Simulation summary

We ran DFT-r2SCAN on an isolated sheet of HfZrS₃Te [No. 8] (layer number N = 1) and found that its valence band maximum below the vacuum level is 5.23 eV.

When a (001) slab of B20 CoGe [No. 198] (9.3 Å thick) is calculated with DFT-PBE, the average nearest-neighbour interatomic distance is 2.364 Å, the height difference between the highest and lowest nuclei in the film is 7.891 Å and the shortest interatomic distance d_min is 2.323 Å.

We ran DFT-PBE on zinc blende AlAs [No. 216] and found that its Hill-averaged shear modulus GH is 39.80 GPa, its E_VRH is 99.75 GPa, its C11 is 103.9 GPa, its C12 is 49.04 GPa, its C44 is 51.11 GPa and its largest normal-mode wavenumber at the simulation cell's Brillouin-zone center is 375.5 cm⁻¹. When it is measured, the shear modulus is 42.4 GPa, the Young's modulus is 116 GPa, the C11 is 119.9 GPa (zincblende), the C12 is 57.5 GPa (zincblende) and the C44 is 57.2 GPa (zinc blende, 300 K).

When the neutral H interstitial (Hᵢ) in Zr₂As₃Se [No. 99] (24-atom supercell, elemental reference states) is calculated with SevenNet-l3i5 (machine-learned potential), the formation enthalpy is 0.68 eV.

We ran HSE06@PBE on a (010) slab of Ga₂Te₃ [No. 9] (6.4 Å thick) and found that its CBM depth below vacuum is 4.21 eV.

When a (0001) slab of epsilon-In₂S₃ (5.9 Å thick) is calculated with DFT (LDA), the CBM depth below vacuum is 4.92 eV.

We ran DFT (LDA) on the (010) surface of TlGaAlP3 [Imm2] (6.0 Å film) and found that its theoretical energy band gap is 0.32 eV.

When a (0001) slab of 4H diamond (C) (12.4 Å film with H-terminated surfaces) is calculated with MACE-MPA-0 (machine-learned potential), the excess energy per unit surface area vs. the bulk and free H₂ molecules is -1.820 J/m².